Calculated properties

HSE06 predicts that Mg6B14O25(PO4)Cl (F23) has a calculated minimum direct energy gap of 7.12 eV.

r²SCAN+D4 predicts that lutetium sulfide (R-3m) has a calculated minimum direct energy gap of 3.13 eV.

HSE06 predicts that magnesium tetrafluoroborate (P-3m1) has a calculated minimum direct energy gap of 10.96 eV.

HSE06 predicts that W3TeS5 (Pnma) has a calculated minimum direct energy gap of 2.09 eV and a calculated energy gap including spin-orbit interaction of 1.66 eV.